Simulation summary

Al2O3(0001) (α phase, clean surface), Cl atom (bonded to Ta; Cl-Ta 2.36 Å) of intact adsorbed TaCl5, 0.73 nm⁻² coverage
functional: r²SCAN ΔSCF on r²SCAN+rVV10 geometries
remark: not checked against measurements
Cl 2p3/2 CLS relative to gas-phase TaCl5 (Cl bonded to Ta, averaged over 5 atoms): -2.56 eV
initial-state effect on the chlorine 2p3/2 binding-energy shift with respect to Cl bound to Ta in gas-phase TaCl5, an average over 5 such atoms: -1.42 eV
final-state (screening) contribution to the Cl 2p3/2 binding-energy shift relative to Cl bonded to Ta in gaseous TaCl5, averaged over 5 such atoms: -1.14 eV

the reaction Rh(EtCp)(CO)2(g) + 0.1786 CH3CH2OH(g) → Rh(s) + 5/7 cyclo[C(CHCH3)CHCHCHCH](g) + 2.179 CH2CO(g)
functional: ωB97M(2) with measured sublimation enthalpies
remark: the same calculation in ωB97M-V missed its lab check
ΔH_298K for the reaction: 3.24 eV

Pt(CO)* → Pt* + CO* on the Si-terminated PtSi(011) surface (b < a < c setting) with 15.8 Si nm⁻² preadsorbed, A = 1.58 nm²
functional: harmonic transition-state theory on optB88-vdW//rev-vdW-DF2
remark: the same calculation in rev-vdW-DF2 missed its lab check on clean surfaces' barriers; the surface itself rearranges; the search may have missed a lower arrangement of the layer
lg(k_fwd/s⁻¹) at 200 °C: -1.3
lg(k_fwd/s⁻¹) at 300 °C: 1.4
lg(k_fwd/s⁻¹) at 400 °C: 3.3
log10 of the reverse rate coefficient in s⁻¹ per surface site at 300 °C, for unit coverages of the reacting species: 7.1

decomposition of SiF2I2* into SiF2I* and I* over Si/Ti-terminated TiSi2(131) in the C54 phase (lattice constants ordered a < b < c)
functional: rev-vdW-DF2
remark: this method missed its lab check; it probably has a faster way to split; no saddle, as the path falls straight to the products; a reactant or product has no intact minimum
energy of the highest point on the proposed path relative to the gas-phase reactant: -2.26 eV

amorphous In-Ga oxide (In:Ga = 1:5), O atom (neighbours Ga at 1.87 Å (which has 4 O), Ga at 1.93 Å (4 O), Ga at 2.01 Å (4 O); 1.69 Å from the defect) at an O vacancy (charge +2; the missing O was bonded to 3 Ga; nearest metals Ga at 1.7 Å, Ga at 2.1 Å, Ga at 2.2 Å, Ga at 2.4 Å and Ga at 3.2 Å), 1 eV broadening, energy scale calibrated to ZnO's measured peak
functional: r²SCAN with a full core hole
remark: not checked against measurements; a learned potential made the glass
absolute height of the 1st of 2 peaks in the oxygen K-edge absorption spectrum: 1.67 Mb
X-ray absorption cross-section σ at the 2nd of 2 O K-edge peaks: 0.78 Mb

GeSe in non-crystalline form, reaction Ge-Se + HF → Ge-F + H-Se of one molecule with one Ge-Se bond, lowest obtained in a survey of bonds of the same type
functional: PBE0-D3(BJ) on r²SCAN+rVV10 geometries
remark: barely checked against measurements; a learned potential made the glass; probably about 0.2 eV too low, to judge by coupled cluster on molecules; the attacked bond doesn't fully break
reaction barrier measured from the free molecule and the empty glass: 0.42 eV

β-Si3N4(0001) terminated with 6.0 NH2 and 6.0 NH groups per nm², reaction N-H* + TiF4 → N-TiF3* + HF (first ligand exchange), simulation cell of area 1.50 nm²
functional: HSE06-D3(BJ)//r²SCAN+rVV10
remark: r2SCAN+rVV10 missed its lab check on barriers
transition-state energy above the adsorbed reactants: 1.33 eV
transition state energy E_TS referenced to the non-interacting reactants: 0.09 eV
reverse activation energy relative to the adsorbed products: 0.01 eV
overall barrier E_b (biggest climb from any state to a downstream state, up to and including desorption): 1.45 eV

gas-phase dissociative ionization e⁻ + Al(NMe2)3 → Al(NMe2)2 + NMe2⁺ (rearranged) + 2 e⁻
functional: B2GP-PLYP-D3(BJ)//ωB97X-D3(BJ)
remark: not checked against measurements
thermochemical onset at 0 K: 9.70 eV

OH-terminated α-cristobalite SiO2(101) with 4.9 single Si-OH groups per nm², gain peak (mostly the O-H stretch of OH bonded to Si) in the infrared difference spectrum (after less before, reacting groups only, field normal to the surface, 20 cm-1 line width) of the step O-HfI3* + NH3 → O-HfI2(NH2)* + HI (earlier: HfI4 binds at O-H and loses I as HI), simulation cell of 1.6 nm²
functional: r²SCAN+rVV10
remark: such values missed their lab check in r2SCAN+rVV10; the product may have lower forms
band position (harmonic approximation): 3826 cm-1

cubic Ta [Im-3m], Co_Ta at a ⟨100⟩-type edge dislocation, ⟨100⟩(011) slip system, dislocation line along ⟨011⟩, one defect every 9.3 Å along the dislocation
functional: DFT (PBEsol)
shortest interatomic distance to Co at the core: 2.48 Å
Löwdin Q(Co), core site: 0.42 e
separation between the most favourable binding site and the centre of the dislocation core: 1.4 Å
ΔV/V (Voronoi) of its most favorable site in the clean core: -9.6 %

β-Ga2O3 [C2/m], zinc on the gallium site complexed with germanium on the gallium site (Zn_Ga–Ge_Ga), charge +1, spin 1/2, on the Ga site with 4 O at a mean 1.84 Å and the Ga site with 4 O at a mean 1.84 Å, about C1 symmetry, nucleus: Zn with 4 O at 1.87 to 2.01 Å, part of the defect, 2.01 Å from the atom with the most spin
functional: r²SCAN on HSE06 geometries
remark: the isotropic part lacks core polarization
⁶⁷Zn isotropic hyperfine interaction A_iso: -13.8 MHz
b(⁶⁷Zn) (hyperfine convention A∥ = a + 2b): -2.17 MHz

m-HfO2, vacant oxygen site complexed with tungsten on the hafnium site (Va_O–W_Hf), 3-fold Hf-coordinated O site, mean distance 2.08 Å, total magnetic moment 1 μB for q = +3 and 2 μB for q = +2
functional: HSE06 + one-dimensional multiphonon theory
remark: the spin is unsure; the pair isn't bound at some charges; other routes probably dominate; such values missed their lab check badly, and real capture can be far faster
direct multiphonon-emission cross section for conduction-band electron capture at 300 K, q = +3: 1.5e-20 cm²
direct multiphonon-emission cross section for conduction-band electron capture at 150 K, q = +3: 2.9e-21 cm²
direct multiphonon-emission cross section for conduction-band electron capture at 450 K, q = +3: 1.2e-19 cm²
nonradiative electron capture coefficient at 300 K, direct multiphonon emission, for a center initially in charge state +3: 1.4e-13 cm³/s
E_a of the electron capture cross section around 300 K, defect initially in charge state +3: 0.11 eV

(0001) surface of GaN with an Cl : top-Ga ratio of 3 : 4, reaction Ga(tfac)* + Cl* + Htfac(g) → Ga(tfac)2* + HCl(g) (tfac = trifluoroacetylacetonate) at a top Ga atom (originally bonded to 3 N and 2 Cl), cell area 1.05 nm²
functional: rev-vdW-DF2//r²SCAN+rVV10
remark: not checked against measurements; a state may be metastable; crowded by its periodic images; the polar slab has an unscreened field
reaction energy for uptake of the ligand: 2.58 eV

cubic NbC [Fm-3m], vacancy-mediated migration of beryllium, substitutional on the Nb site, paired with a Nb vacancy, chemical potentials limited by the elemental phases or spontaneous vacancy formation, competing compounds neglected
functional: optB86b-vdW on r²SCAN geometries
remark: the same calculation in r2SCAN missed its lab check; diffusion in real samples may be far faster
E_a for diffusion, equilibrium c_v, Nb-rich: 6.81 eV
E_a for diffusion, equilibrium c_v, C-rich: 6.69 eV

IrCl(CO)3* → Ir(CO)3* + Cl* elementary reaction on Si-terminated IrSi ((011) facet, axes b < a < c) with an Si precoverage of 7.6 per nm², A = 1.57 nm²
functional: optB88-vdW//rev-vdW-DF2
remark: the same calculation in rev-vdW-DF2 missed its lab check on clean surfaces' barriers; an adsorbed state may be short-lived; it may split as it lands; no saddle, as the path falls straight to the products; the top lies below the separated reactants or products
barrier along the proposed path, relative to the adsorbed reactant: -0.06 eV

reaction ZrF* + H* → Zr* + HF* on Si-terminated ZrSi2(021) (axes c < a < b)
functional: rev-vdW-DF2
remark: this method missed its lab check; the saddle is only one stage's, and another may be higher; DFT didn't follow the whole path
activation energy E_a (reference: reactants adsorbed separately): 2.60 eV

clean NiSi(010) slab (Miller indices referred to the Pnma cell with b shortest), Zr atom (bonded to 4 N, and to Ni and Si of the surface) of intact adsorbed Zr(NEtMe)4, 0.44 nm⁻² coverage
functional: RPBE ΔSCF on r²SCAN+rVV10 geometries
remark: not checked against measurements; the thin slab distorts; the surface is metastable, as it has a lower form; partly dissociated, with a bond stretched by over 18%; less sure for a transition metal in a compound
core-level Zr 3d5/2 binding-energy shift (relative to Zr bonded to 4 N in gaseous Zr(NEtMe)4, after adding the adsorbate-free surface's work function): 0.09 eV

[Cd(C2O4)(OH)(H2O)2]- in aqueous media, distorted trigonal bipyramidal, singlet, ligand bound by 2 carboxyl O; ligand, in any protonation state: oxalate
functional: ωB97M-V/SMD//B3LYP-D4 with no outer waters
ε_HOMO: -9.545 eV
E(LUMO) (may correspond to a diffuse state): 0.559 eV
implicit solvation energy: -410.0 kJ/mol
dipole moment μ about the centre of mass: 20.33 D

a shorted capacitor of polar (Pca21) Hf0.5Zr0.5O2 (111) between Ru(0001) electrodes, 6 cation planes thick, ordered alloy, hcp Ru strained to fit the film, abrupt single-domain model, polarization counted from cubic fluorite, with Zr in place of all the outermost cations at its top interface, polarized away from the top interface
functional: LDA on r²SCAN+rVV10 geometries
remark: the same calculation in HSE06 missed its lab check
electron Schottky barrier height with polarization pointing away from the interface: 1.52 eV
conduction-band offset from the electrode Fermi level (P toward the interface): 1.68 eV
hole SBH at the interface on the tail side of the polarization vector: 2.45 eV
hole barrier height for polarization directed toward the interface: 2.28 eV

the aqueous cleavage of the Si-Cl bond of Si(SiH3)3-Cl (a cluster model of silicon after a halogen's etch) by HF, 1 further explicit water, etchant at 1 mol/L, associative path
functional: B3LYP-D4/C-PCM
remark: this method missed its lab check
ΔG(lower → upper point) at T = 25 °C using the barrier-determining pair from ωB97M-V: 59.9 kJ/mol

zinc-blende GaAs, interstitial tungsten atom (W_i), charge +1, spin 1/2, about C3v symmetry, nucleus: W with 4 Ga at 2.57 to 2.74 Å and 6 As at 2.78 to 2.89 Å, part of the defect and with the most spin
functional: r²SCAN on HSE06 geometries
atomic spin population (Voronoi partitioning): 0.705 electrons

CF4/AlN(10-10) adsorption system with a bare substrate, 1.08 intact molecules per nm²
functional: r²SCAN+rVV10
length of the shortest adsorbate-to-surface F-Al bond: 2.20 Å
largest change in C–F bond distance upon adsorption: 0.053 Å

initially bare Cu2O(111), after adsorbing 4.8 HBr per nm², 1.24 nm² cell
functional: r²SCAN+rVV10
remark: a rebuilt layer, which a real surface needn't reach
mean q_Bader(O) before modification, lifted surface O bonded to 2 added H atoms: -1.08 e
average Bader atomic charge after the modification, for lifted surface O bonded to 2 of the added H: -1.19 e

loss of one N(CH3)2 ligand from adsorbed Al(N(CH3)2)3 to give adsorbed Al(N(CH3)2)2 and adsorbed N(CH3)2 on Al/Ni-terminated NiAl(110) carrying 3.7 PF3 per nm², A = 1.64 nm²
functional: harmonic transition-state theory on r²SCAN+rVV10//rev-vdW-DF2
remark: the same calculation in rev-vdW-DF2 missed its lab check on clean surfaces' barriers; the layer rearranges into a higher form than its reference, and a lower one may exist; may be too fast, as any rise to the separated fragments isn't counted
lg(k_fwd/s⁻¹) at 200 °C: 3.6
lg(k_fwd/s⁻¹) at 300 °C: 5.2
lg(k_fwd/s⁻¹) at 400 °C: 6.4